First-principles data

Ti2VSi2 (P4/mbm), (100) surface, 12.9 Å film by LDA -> net magnetic moment 0.07 μB per atom
monoclinic ordered Ag2Te0.5Se0.5S2 (Cm) by WC (remark: doubtful: it includes the strain energy of another functional's geometry) -> formation energy -0.05 eV per atom
Ir2CoZn, film with its surfaces parallel to the (110) planes, thickness of about 8 Å, with substitution of the outermost Co by Ru by HSE06 -> calculated band gap 0.00 eV
hafnium lead carbide MAX phase, P_C, 1 out of 8 by r2SCAN+SOC (remark: doubtful: it includes the strain energy of another functional's geometry) -> substitution energy 0.51 eV